Relaxed structures from a DFT study of an N vacancy near the interface of Al2O3 on Al0.25Ga0.75N(0001)

They can include metastable forms and reference structures, such as a clean host or a free molecule. Learned potentials proposed many of the starting structures, and made any amorphous part.

A periodic cell (Al142Ga112H8N149O158, charge +2, net moment 1 μB), relaxed in HSE06:
569
Lattice="11.037 11.47 0 -11.92 11.47 0 -0.3357 -0.4538 23.5157" pbc="T T T"
N -8.433 12.356 0.01
N 3.046 12.356 0.018
N 5.13 14.649 0.046
N 2.526 3.998 0.114
N -0.532 4.791 0.117
N -3.639 5.49 0.07
N 0.798 10.087 0.066
N 2.08 15.468 0.116
N -0.984 16.261 0.109
N -4.083 16.975 0.074
N 0.352 21.564 0.062
N 0.358 1.684 0.21
N 4.702 6.3 0.207
N -4.558 8.584 0.19
N 6.914 8.593 0.192
N -0.085 13.147 0.204
N -3.193 13.861 0.162
N 8.28 13.868 0.157
N 4.264 17.76 0.204
N 1.731 7.079 0.289
N -1.44 7.841 0.327
N -7.535 9.332 0.254
N 3.943 9.332 0.253
N -2.368 10.92 0.331
N 9.111 10.924 0.331
N -5.382 11.609 0.329
N 6.09 11.635 0.322
N 1.285 18.552 0.279
N -1.889 19.318 0.324
N -6.322 14.631 0.63
Al 4.728 12.93 0.727
Ga -9.74 13.646 0.731
Ga 1.743 13.649 0.722
Ga -4.488 15.211 0.709
Ga 6.9 15.186 0.687
Ga -1.01 3.005 0.753
Ga 4.259 4.524 0.788
Ga 1.206 5.257 0.806
Ga -1.915 5.998 0.806
Ga -4.944 6.754 0.777
Ga -8.926 10.614 0.755
Ga 2.561 10.628 0.757
Ga -0.524 11.335 0.807
Al -6.765 12.835 0.764
Ga -1.431 14.47 0.752
Ga 3.872 15.934 0.763
Ga 0.773 16.722 0.795
Ga -2.344 17.479 0.807
Ga -5.386 18.243 0.788
Al 3.039 19.04 0.843
Ga -0.093 19.822 0.845
Ga -0.971 22.811 0.81
Al 3.476 7.59 0.851
Ga 0.348 8.353 0.855
Ga -2.814 9.088 0.898
Ga 8.66 9.099 0.899
Al -5.814 9.811 0.87
Al 5.658 9.841 0.862
Al -3.638 12.178 0.892
Al 7.835 12.19 0.883
N -0.969 2.968 2.709
N -4.962 6.791 2.736
N 6.516 6.797 2.75
N 3.393 7.565 2.742
N -8.942 10.66 2.724
N 2.544 10.67 2.721
N -6.773 12.773 2.733
N 4.724 12.863 2.674
N -9.767 13.636 2.712
N 1.709 13.639 2.7
N -1.402 14.434 2.712
Ga -6.289 14.644 2.713
N 6.95 15.193 2.689
N 3.866 15.959 2.725
N 2.949 19.028 2.733
N 4.269 4.528 2.793
N 1.229 5.298 2.764
N -1.874 6.012 2.763
N 0.388 8.304 2.798
N -2.758 9.086 2.818
N 8.717 9.091 2.818
N -5.82 9.875 2.76
N 5.653 9.891 2.75
N -0.535 11.368 2.753
N 10.941 11.37 2.754
N -3.685 12.15 2.776
N 7.794 12.152 2.762
N -4.462 15.209 2.762
N 0.789 16.77 2.754
N -2.312 17.487 2.768
N -0.057 19.775 2.79
Ga -7.619 9.358 3.345
Ga 3.861 9.376 3.345
Al 6.055 11.656 3.338
Al 2.999 12.402 3.335
Ga 5.19 14.663 3.317
Ga 2.103 15.445 3.34
Ga 4.305 17.749 3.348
Ga 0.352 1.695 3.355
Ga 2.522 3.971 3.359
Ga -0.544 4.745 3.378
Ga -3.654 5.496 3.355
Ga 4.747 6.304 3.366
Al 1.674 7.044 3.375
Ga -1.414 7.801 3.382
Ga -4.525 8.561 3.403
Ga 6.947 8.587 3.407
Ga 0.806 10.114 3.397
Ga -2.312 10.879 3.394
Ga 9.154 10.892 3.392
Al -5.412 11.625 3.359
Al -8.502 12.381 3.354
Ga -0.069 13.162 3.353
Ga -3.166 13.929 3.37
Ga 8.284 13.944 3.353
Ga -0.972 16.216 3.377
Ga -4.084 16.99 3.372
Al 1.233 18.511 3.368
Ga -1.856 19.281 3.377
Ga 0.353 21.579 3.393
N 6.077 11.648 5.24
N 0.31 1.72 5.316
N -2.699 2.474 5.314
N 2.533 3.963 5.314
N -0.558 4.702 5.341
N -3.67 5.54 5.311
N -6.687 6.313 5.308
N 4.797 6.321 5.327
N 1.664 7.03 5.278
N -1.445 7.834 5.335
N -7.643 9.388 5.301
N 3.839 9.391 5.299
N -10.664 10.125 5.342
N 0.825 10.123 5.345
N 9.167 10.839 5.346
N -5.39 11.651 5.262
N -8.531 12.365 5.275
N 2.962 12.366 5.254
N -0.125 13.184 5.314
N -3.129 13.931 5.334
N 5.2 14.683 5.278
N 2.099 15.445 5.295
N -0.997 16.174 5.344
N -4.114 17.023 5.33
N 1.218 18.504 5.271
N -1.889 19.312 5.332
N -4.488 8.557 5.358
N 6.984 8.56 5.36
N -2.307 10.836 5.351
Al -0.984 2.954 5.95
Ga -4.069 3.73 5.918
Ga 4.194 4.625 5.948
Ga -1.884 6.025 5.925
Al -4.951 6.796 5.911
Al 6.532 6.821 5.934
Ga -8.053 7.571 5.915
Ga 3.407 7.614 5.928
Ga 0.341 8.329 5.94
Al -2.741 9.079 5.936
Al 8.731 9.09 5.934
Ga -5.847 9.828 5.924
Ga 5.631 9.876 5.918
Al -8.949 10.601 5.936
Al 2.548 10.638 5.927
Ga 7.839 12.151 5.926
Ga 4.733 12.9 5.901
Ga 1.662 13.661 5.946
Ga 3.877 15.973 5.889
Ga -2.284 17.515 5.934
Ga -0.095 19.794 5.937
Ga -0.101 -0.084 5.965
Ga 2.072 2.185 5.973
Ga 1.188 5.266 5.965
Ga -0.526 11.384 5.968
Ga -3.619 12.133 5.954
Ga -6.789 12.731 5.964
Al -1.382 14.423 5.96
Ga -4.328 15.256 5.986
Ga 0.787 16.722 5.95
N 4.271 4.497 7.84
N -4.945 6.806 7.798
N 6.535 6.81 7.811
N -2.724 9.098 7.831
N 8.753 9.099 7.828
N -8.912 10.607 7.829
N 2.567 10.608 7.826
N 3.828 15.966 7.83
N -0.058 -0.051 7.921
N 2.054 2.226 7.936
N -0.98 2.905 7.86
N -4.042 3.7 7.87
N 1.252 5.226 7.931
N -1.86 6.011 7.865
N -8.046 7.622 7.865
N 3.431 7.624 7.873
N 0.349 8.315 7.887
N -5.892 9.877 7.864
N 5.585 9.878 7.863
N -0.497 11.418 7.924
N -3.631 12.173 7.899
N 7.842 12.175 7.884
N -6.759 12.916 7.858
N 4.718 12.916 7.851
N 1.619 13.698 7.923
N -1.416 14.375 7.864
N -4.475 15.171 7.882
N 0.811 16.696 7.925
N -2.299 17.482 7.869
N -0.092 19.784 7.883
Ga -6.72 6.295 8.417
Ga 4.764 6.324 8.435
Ga -4.512 8.61 8.446
Ga 6.964 8.633 8.449
Ga -6.289 14.707 8.442
Ga 5.185 14.706 8.441
Al -2.733 2.449 8.462
Al 2.555 3.965 8.499
Ga -0.58 4.716 8.514
Ga -3.639 5.521 8.471
Ga 1.675 7.057 8.518
Ga -1.419 7.79 8.511
Al -7.622 9.371 8.474
Al 3.857 9.387 8.476
Ga -10.677 10.091 8.541
Ga 0.813 10.094 8.542
Ga -2.272 10.876 8.514
Ga 9.192 10.888 8.504
Ga -5.402 11.646 8.523
Ga 6.059 11.667 8.505
Ga -8.545 12.384 8.531
Ga 2.957 12.394 8.514
Al -3.15 13.904 8.482
Al 2.134 15.44 8.482
Ga -1.003 16.191 8.514
Ga -4.071 17.019 8.493
Ga 1.24 18.522 8.51
Ga -1.859 19.271 8.512
Al 0.318 1.686 8.554
Al -0.101 13.156 8.551
N -2.701 2.471 10.343
N -6.707 6.278 10.335
N 4.769 6.281 10.338
N 2.655 3.98 10.395
N -3.666 5.537 10.418
N -4.538 8.7 10.375
N 6.939 8.7 10.379
N -7.623 9.412 10.364
N 3.855 9.415 10.368
N 9.215 10.883 10.448
N -3.138 13.941 10.351
N -6.312 14.741 10.363
N 5.163 14.741 10.376
N 2.214 15.45 10.391
N -4.107 17.009 10.424
N 0.302 1.681 10.499
N -0.601 4.698 10.48
N 1.695 7.029 10.484
N -1.415 7.76 10.455
N -10.629 10.044 10.499
N 0.852 10.044 10.505
N -2.26 10.884 10.456
N -5.457 11.676 10.468
N 6.021 11.678 10.464
N -8.551 12.362 10.483
N 2.928 12.363 10.481
N -0.133 13.152 10.497
N -1.039 16.171 10.478
N 1.255 18.5 10.48
N -1.856 19.233 10.453
Ga -4.074 3.716 10.919
Ga 1.232 5.203 10.898
Ga -4.509 15.188 10.92
Ga 0.801 16.671 10.895
Al -1.024 2.932 11.048
Al 4.386 4.563 10.986
Ga -4.973 6.864 10.965
Ga 6.504 6.871 10.97
Ga -7.98 7.594 10.976
Ga 3.493 7.604 10.979
Ga -2.729 9.105 11.009
Ga 8.749 9.109 11.008
Al -5.885 9.902 10.993
Al 5.594 9.913 10.993
Ga -6.794 12.983 11.029
Ga 4.684 12.986 11.031
Al -1.451 14.405 11.047
Al 3.945 16.031 10.99
Ga 2.079 2.229 11.073
Al -8.926 10.593 11.107
Al 2.554 10.604 11.115
Ga -3.632 12.155 11.067
Ga 7.84 12.16 11.06
Ga 1.649 13.702 11.073
Ga -0.098 19.725 11.15
Ga -1.942 6.012 11.178
Ga 0.34 8.258 11.152
Ga -11.982 11.282 11.189
Ga -0.495 11.287 11.193
Ga -2.371 17.486 11.176
H -3.609 12.19 12.604
H 7.883 12.182 12.599
O 1.161 4.994 12.723
O 6.603 7.349 12.729
O -4.871 7.354 12.725
O -6.15 9.907 12.728
O 5.331 9.911 12.73
O -4.577 14.836 12.743
O 6.895 14.837 12.75
O -7.161 16.24 12.738
O 0.726 16.461 12.722
O -7.596 7.478 12.775
O 3.884 7.479 12.774
O -2.4 8.96 12.827
O -7.179 13.497 12.833
O 4.299 13.492 12.847
O 4.299 16.231 12.754
O -2.848 20.425 12.826
O -1.075 2.981 12.871
O -8.893 10.771 12.894
O 2.592 10.789 12.909
O -1.504 14.449 12.867
O 1.875 2.43 12.986
O -2.472 6.113 13.009
O 0.241 7.876 13.049
O -0.237 10.732 12.996
O 1.44 13.899 12.994
O -2.904 17.59 12.998
O -0.197 19.342 13.045
O -0.685 22.188 12.989
Al -3.314 7.649 13.562
Al -6.222 14.857 13.614
Al 5.253 14.853 13.63
Al -3.761 19.115 13.564
Al 0.505 3.571 13.666
Al -6.15 8.295 13.697
Al 5.324 8.299 13.697
Al -3.151 14.316 13.739
Al 0.08 15.035 13.673
Al -2.726 2.852 13.756
Al 4.004 6.037 13.796
Al 0.841 6.375 13.789
Al -7.323 10.734 13.829
Al 4.164 10.741 13.837
Al 3.56 17.509 13.802
Al 0.41 17.844 13.786
Al -0.895 9.195 13.953
Al -8.593 13.629 13.97
Al 2.89 13.629 13.987
Al -1.344 20.65 13.953
Al -10.339 11.139 14.181
Al 1.144 11.154 14.197
O -0.361 5.356 14.596
O 2.418 6.17 14.646
O 8.255 12.747 14.621
O -3.214 12.752 14.619
O -0.792 16.826 14.596
O 1.978 17.639 14.655
Al -2.144 5.706 14.797
O -4.505 8.563 14.755
O 6.972 8.57 14.752
O -6.354 11.866 14.794
O 5.109 11.872 14.819
O -7.77 15.014 14.806
Al -2.566 17.184 14.777
O -6.366 6.784 14.915
O 5.11 6.779 14.914
O -7.232 9.309 14.867
O 4.245 9.308 14.865
O 3.719 14.992 14.851
O -1.88 7.601 14.992
O -8.796 12.132 14.958
O 2.667 12.151 14.993
O -2.881 15.431 15.033
O -2.297 19.077 14.982
O 0.448 0.793 15.062
O -2.445 3.956 15.057
O 0.749 9.645 15.126
O -1.993 10.195 15.119
O 9.482 10.191 15.119
O 0.006 12.266 15.082
O -5.219 14.382 15.068
O 6.265 14.382 15.081
O 0.31 21.112 15.125
Al -1.745 11.915 15.268
Al 9.729 11.911 15.254
O 0.844 3.351 15.396
Al -4.859 12.556 15.422
Al 6.61 12.555 15.436
O 0.402 14.82 15.408
O -3.95 5.852 15.537
O -4.369 17.346 15.482
Al -3.462 9.54 15.839
Al 8.01 9.547 15.842
Al -4.961 7.24 16.009
Al 6.52 7.241 15.996
Al -4.393 15.628 16.132
Al -3.972 4.139 16.186
Al -0.119 4.744 16.329
Al -7.381 12.204 16.317
Al -0.554 16.212 16.329
Al 2.362 6.352 16.414
O -4.195 11.014 16.399
O 7.278 11.014 16.412
Al 4.079 12.225 16.357
Al 1.919 17.814 16.426
Al 0.535 1.933 16.532
Al -7.564 15.337 16.54
Al -7.447 9.023 16.553
Al 4.032 9.034 16.553
Al 0.105 13.401 16.567
Al 3.914 15.324 16.594
O -8.961 8.097 16.738
O 2.519 8.101 16.736
O -1.164 1.285 16.775
O -1.724 5.692 16.823
Al 0.988 9.109 16.776
O -1.616 12.756 16.79
O -2.17 17.163 16.815
Al 0.552 20.575 16.774
O 0.751 6.136 16.869
Al -1.833 7.472 16.911
O 0.302 17.611 16.875
Al -2.263 18.945 16.897
O -3.489 8.175 16.982
O -5.767 12.802 17.02
O 5.715 12.81 17.035
O -8.113 13.727 17.038
O -3.923 19.638 16.972
O 3.373 13.73 17.14
O -5.983 15.952 17.124
O -6.166 7.948 17.223
O 5.319 7.958 17.216
O 5.492 15.883 17.234
O 3.27 5.099 17.277
O -0.673 8.776 17.308
O -7.529 10.662 17.29
O 3.954 10.662 17.301
O 2.829 16.579 17.296
O -1.107 20.247 17.308
O -0.195 3.409 17.553
O -0.659 14.887 17.557
O -2.98 3.705 17.671
O -3.447 15.186 17.653
Al -4.756 11.752 17.916
Al 6.724 11.762 17.931
Al -1.864 2.383 17.952
O -10.393 12.781 17.972
O 1.057 12.808 18.018
Al -2.323 13.865 17.951
O -9.907 9.808 18.367
O 1.558 9.807 18.364
Al -2.837 16.724 18.547
Al -2.402 5.248 18.561
Al -8.807 13.648 18.637
O -3.456 12.59 18.657
O 8.051 12.576 18.651
Al 2.815 13.705 18.817
O -1.757 7.111 18.867
Al -6.415 7.585 18.944
Al 5.064 7.612 18.937
Al -6.019 16.1 18.905
O -2.193 18.584 18.864
Al -1.205 9.216 18.979
Al -1.648 20.672 18.979
O -5.584 10.714 19.083
O 5.899 10.716 19.092
Al -10.409 11.369 19.114
Al 1.072 11.386 19.109
Al 5.443 16.016 19.054
O 2.101 3.573 19.199
Al 2.93 5.216 19.212
O -2.806 10.027 19.218
O 8.681 10.02 19.227
Al -7.403 10.574 19.199
Al 4.079 10.578 19.213
O -0.644 10.93 19.198
O 1.655 15.064 19.226
Al 2.482 16.689 19.247
O -1.078 22.391 19.188
Al 0.262 3.378 19.341
O 4.655 5.94 19.27
O -7.74 8.735 19.265
O 3.735 8.741 19.268
O -7.115 14.72 19.34
Al -0.172 14.826 19.337
O 4.203 17.393 19.309
O 1.685 6.558 19.354
O 1.236 18.033 19.364
O -0.91 2.056 19.477
O -0.84 4.842 19.505
Al 1.938 8.367 19.524
O -8.523 12.033 19.466
O 2.948 11.996 19.476
O -1.388 13.539 19.484
O 4.336 14.668 19.534
O -1.295 16.306 19.512
Al 1.501 19.834 19.528
O -3.954 5.117 19.578
Al -2.092 11.868 19.563
Al 9.4 11.861 19.569
O -4.419 16.603 19.554
Al -0.187 6.576 19.694
Al -4.381 9.609 19.727
Al 7.102 9.619 19.735
Al -0.629 18.042 19.698
O -4.993 8.018 19.812
O 6.483 8.029 19.815
O 0.112 8.428 19.958
O -0.326 19.902 19.961
O -10.324 11.143 21.019
O 1.137 11.12 21.025
Al -6.722 14.361 21.036
O 3.057 5.029 21.142
O 0.561 3.532 21.218
O -7.498 10.539 21.178
O 3.978 10.528 21.193
O 6.265 13.477 21.228
O 0.088 14.991 21.221
O 2.593 16.51 21.177
O -9.434 8.6 21.346
O 2.04 8.58 21.347
O -2.678 12 21.289
O 8.844 11.999 21.295
O -5.292 13.473 21.323
O 2.955 13.671 21.431
Al 4.773 14.327 21.416
O 5.343 16.15 21.426
O -2.545 3.764 21.479
Al -3.896 5.04 21.512
O -0.666 6.286 21.461
O -4.26 9.674 21.501
O 7.227 9.676 21.507
Al 2.736 11.844 21.547
Al -8.711 11.862 21.537
O -8.4 13.718 21.464
O -3.031 15.226 21.471
O -6.166 16.093 21.451
Al -4.363 16.508 21.503
O -1.126 17.753 21.459
O -3.468 6.838 21.609
O 4.814 7.546 21.602
O -6.665 7.56 21.604
O -1.468 9.196 21.625
Al 0.468 9.515 21.628
O -3.927 18.3 21.607
O -1.907 20.664 21.626
Al 0.028 20.993 21.625
Al 2.258 3.559 21.742
Al -0.889 4.464 21.712
Al 1.786 15.024 21.743
Al -1.354 15.927 21.694
Al -4.862 7.986 21.754
Al 6.612 7.995 21.756
Al -3.631 13.501 21.781
Al 7.881 13.509 21.776
Al 4.018 17.282 21.849
Al 4.459 5.805 21.852
Al -7.811 8.928 21.897
Al 3.661 8.92 21.898
Al -1.858 7.456 22.014
Al -2.746 10.392 22.024
Al 8.741 10.396 22.027
Al -2.311 18.926 22.011
H 0.016 1.209 22.707
H -0.424 12.673 22.7
H 1.361 6.655 22.785
H -5.69 11.134 22.821
H 5.782 11.161 22.814
H 0.921 18.12 22.776
